Simulation summary

PBEsol gives the (010) Pt2Mo-type VNi2 surface (5.3 Å thick film) a net magnetic moment μ of 0.33 Bohr magnetons per atom. PBEsol gives rhombohedral InAlO3 in #155 a VRH shear modulus G of 90.13 GPa, an isotropic Young's modulus in the Voigt–Reuss–Hill (VRH) scheme of 235.2 GPa, a single-crystal elastic constant C11 of 355.2 GPa, a single-crystal elastic constant C12 of 169.9 GPa, a single-crystal elastic constant C13 of 121.2 GPa and a single-crystal elastic constant C33 of 293.6 GPa.